Crystal & Symmetry & System & Functional & Result \\
\hline
LaBiO$_{4}$ (11$\bar{1}$) & #15 & top layer O, then Bi & r2SCAN & outward displacement of the outermost O atoms relative to the slab centre 0.11 Å \\
NiPt (10$\bar{1}$1) & #166 & top layer a half layer of Ni, then Pt & r2SCAN & outward displacement of the outermost Ni atoms relative to the slab centre -0.24 Å \\
ScAlN$_{2}$ (010) & #26 & top layer ScN, then Al & r2SCAN & outward displacement of the outermost N atoms relative to the slab centre -0.07 Å; outward displacement of the outermost Sc atoms relative to the slab centre -0.07 Å \\
Sr$_{2}$ZnAsP (010) & #36 & top layer Sr, then P & r2SCAN+rVV10 & outward displacement of the outermost Sr atoms relative to the slab centre -0.20 Å \\
KZnAs & P63/mmc & (11-24) surface, ending in KZnAs over KZnAs & r2SCAN+rVV10 & outward displacement of the outermost K atoms relative to the slab centre 0.35 Å; outward displacement of the outermost Zn atoms relative to the slab centre -0.49 Å; outward displacement of the outermost As atoms relative to the slab centre 0.19 Å \\
β′-arsenic(III) telluride (001) & - & top layer 8 Te, then As & r2SCAN+rVV10 & outward displacement of the outermost Te atoms relative to the slab centre 0.02 Å \\
antimony(V) fluoride (SbF$_{5}$) & #15 & (110) surface plane, top layer F, then F, F, F and F & r2SCAN+rVV10 & outward displacement of the outermost F atoms relative to the slab centre 0.03 Å \\
Na2Zn2O3 & P21/c & (10-2) surface, ending in Na over Zn & r2SCAN & outward displacement of the outermost Na atoms relative to the slab centre -0.03 Å \\
orthorhombic perovskite barium titanium oxide (100) & - & top layer a half layer of BaO, then TiO$_{2}$ & r2SCAN & outward displacement of the outermost Ba atoms relative to the slab centre -0.08 Å; outward displacement of the outermost O atoms relative to the slab centre -0.02 Å \\
Y$_{2}$MgGe$_{2}$ (100) & #127 & top layer a half layer of Mg, then Ge & r2SCAN & outward displacement of the outermost Mg atoms relative to the slab centre -0.09 Å \\
Sc$_{6}$AsS$_{5}$ (10$\bar{1}$) & #12 & top layer Sc$_{6}$AsS$_{5}$, then Sc$_{6}$AsS$_{5}$ & r2SCAN & outward displacement of the outermost Sc atoms relative to the slab centre -0.19 Å; outward displacement of the outermost S atoms relative to the slab centre 0.10 Å; outward displacement of the outermost As atoms relative to the slab centre 0.29 Å \\
Cs$_{3}$SbO$_{3}$ (110) & #198 & top layer O, then CsO$_{2}$ & r2SCAN+rVV10 & outward displacement of the outermost O atoms relative to the slab centre -0.34 Å \\
Li3PrSb2 & P-3m1 & (10-10) surface, ending in Li (out of LiSb) over Sb (out of LiSb) and LiPr & r2SCAN & outward displacement of the outermost Li atoms relative to the slab centre 0.02 Å \\
YCu$_{2}$ (001) & #74 & top layer Y, then 2 Cu & r2SCAN & outward displacement of the outermost Y atoms relative to the slab centre -0.26 Å \\
MgPd2Cu & Fm-3m & (100) surface, ending in half a plane of Pd over MgCu & r2SCAN & outward displacement of the outermost Pd atoms relative to the slab centre -0.23 Å \\
iron diiodide (FeI$_{2}$) & #12 & (11$\bar{1}$) surface plane, top layer I, then Fe & r2SCAN+U+rVV10 & outward displacement of the outermost I atoms relative to the slab centre 0.28 Å \\
SrCu2(BO3)2 & I4/mcm & (112) surface, ending in O (out of 3 O) over B, 2 O, Cu, 2 O (out of 3 O) and Sr2Cu2B2O2 & r2SCAN & outward displacement of the outermost O atoms relative to the slab centre -0.95 Å \\
C$_{8}$H$_{16}$FeN$_{4}$Na$_{2}$O$_{4}$S$_{2}$ (100) & #14 & top layer H$_{0.5}$O$_{0.5}$ (out of HON), then 0.5 H (out of 2 H), a half layer of Na, 1.5 H (out of 2 H), H$_{0.5}$O$_{0.5}$N (out of HON) and H & r2SCAN+rVV10 & outward displacement of the outermost H atoms relative to the slab centre 0.91 Å; outward displacement of the outermost O atoms relative to the slab centre -0.06 Å \\
Ba$_{3}$Ir(CN)$_{3}$ (10$\bar{1}$0) & #176 & top layer N, then Ba & r2SCAN & outward displacement of the outermost N atoms relative to the slab centre -0.09 Å \\
scottyite (BaCu$_{2}$Si$_{2}$O$_{7}$) & - & (011) surface plane, top layer O, then O and Si & r2SCAN & outward displacement of the outermost O atoms relative to the slab centre -0.36 Å \\
La$_{5}$Si$_{3}$ (112) & #140 & top layer a half layer of La, then La & r2SCAN & outward displacement of the outermost La atoms relative to the slab centre -0.28 Å \\
Ti4MoC4 & I4/m & (001) surface, ending in Ti4MoC4 over Ti4MoC4 & r2SCAN & outward displacement of the outermost Mo atoms relative to the slab centre -0.18 Å; outward displacement of the outermost C atoms relative to the slab centre 0.06 Å; outward displacement of the outermost Ti atoms relative to the slab centre -0.09 Å \\
Ca$_{3}$GeN$_{3}$ (0001) & #148 & top layer 3 Ca, then GeN$_{3}$ & r2SCAN & outward displacement of the outermost Ca atoms relative to the slab centre -0.19 Å \\
Nb$_{5}$Ge (110) & #65 & top layer a half layer of Ge, then Nb & r2SCAN & outward displacement of the outermost Ge atoms relative to the slab centre -0.29 Å \\